Simulation summary

Crystal & Functional & Remark & Result \\
\hline
Pm-3m YZn(110) covered by I41/amd Sn(110) & r²SCAN+rVV10 & - & ideal work of separation (W_sep) 2.02 J m⁻²; closest atomic contact across the interface 2.75 Å; contact potential difference (CPD) 0.812 eV \\
F-43m HoNiSb(110) covered by Fd-3m La2Zr2O7(110) & r²SCAN+rVV10 & - & ideal work of separation (W_sep) 0.934 J m⁻²; closest atomic contact across the interface 1.98 Å; interfacial dipole -1.64 eV \\
Pm-3m LaAlO3(110) covered by I4/mmm VNi3(101) & r²SCAN+rVV10 & - & closest atomic contact across the interface 1.92 Å; interfacial dipole 1.09 eV \\
P4/nmm PrOI(001)/I-42d CuInS2(110) & r²SCAN+rVV10 with HSE06 band edges & 4f levels left out & VBM of the film relative to the substrate -1.05 eV; CBM of the film relative to the substrate 2.09 eV \\
P63/mmc MoSe2(0001) covered by P63/mcm Zr5Ge3(10-10) & r²SCAN+rVV10 with HSE06 band edges & this method failed a lab check: a barrier's change between two metals on one substrate & ΦBn 0.484 eV; ΦBp 0.918 eV \\
Fm-3m RbF(100) covered by R-3m MgB9N(0001) & r²SCAN+rVV10 & - & ideal work of separation (W_sep) 0.553 J m⁻²; closest atomic contact across the interface 1.92 Å; interfacial dipole 3.10 eV \\
WSi2N4 on PbBi2Te4 & r²SCAN+rVV10 with HSE06 band edges & this method failed a lab check: barrier for holes & VBM of the bottom layer relative to the top layer 0.149 eV \\
Pnma CsPbBr3(010) covered by P-3m1 SrMg2As2(10-11), fit 2 & r²SCAN+rVV10 & - & ideal work of separation (W_sep) 0.650 J m⁻²; closest atomic contact across the interface 2.61 Å; interfacial dipole -1.37 eV \\